Simulation summary

[HSE06] C_Se defect in freestanding single-layer 2H-WSe2 at −2% biaxial strain (remark: a lower bound, as the guest's own compounds aren't counted; not checked against measurements): neutral formation energy, W-rich, with C from graphite = 2.28 eV, neutral formation energy, Se-rich, with C from graphite = 3.23 eV
[rev-vdW-DF2] Al substitutional at the Mo site of freestanding single-layer 2H-MoS2 (remark: not checked against measurements): formation energy of the neutral defect referenced to fcc Al and bcc Mo = 3.29 eV